| Formula | Symmetry | Theory | Result |
|---|---|---|---|
| Y₆GeTe₃S₂ | C2/m | r²SCAN+rVV10 | occupation n_4d per Y atom 2.1; occupation n_4s per Ge atom 1.3; mean energy of the filled germanium 4s states measured from the Fermi level -8.75 eV; occupation n_4p per Ge atom 3.2; mean energy of the filled germanium 4p states measured from the Fermi level -2.24 eV; occupation n_5s per Te atom 1.6 |
| CoAu3Zn4 | P4/mmm | DFT-r2SCAN | nearest-neighbour bond length d(Co–Zn) 2.53 Å; nearest-neighbour bond length d(Au–Zn) 2.72 Å |
| ScMg₂Ag | I4/mmm | DFT-r2SCAN | K0 59 GPa |
| BaMg₃GeN₄ | Cm | DFT-r2SCAN | occupation n_5p per Ba atom 5.9; normalized first moment of the occupied Ba 5p projected density of states about the VBM -11.93 eV; occupation n_4s per Ge atom 1.0; normalized first moment of the occupied Ge 4s projected density of states about the VBM -10.24 eV; occupation n_4p per Ge atom 1.3; normalized first moment of the occupied Ge 4p projected density of states about the VBM -3.81 eV |
| CoPdRh₂O₆ | Cmmm | r²SCAN+U | L* 61; redness (a*) -5; color parameter b* -7; C* 9 |
| SrCeAg2Br8 | P-1 | r²SCAN+rVV10 | mean Bader effective charge QB of Ag 0.50 e; mean Bader effective charge QB of Sr 1.60 e; mean Bader effective charge QB of Ce 2.04 e; mean Bader effective charge QB of Br -0.58 e |
| YCoGa4 | Cmcm | DFT-r2SCAN | DOS at the Fermi level 0.32 per eV per atom |
| YbCdP₂O₇ | P-1 | DFT-r2SCAN | net spin magnetisation including spin-orbit coupling 0.10 μB per formula unit |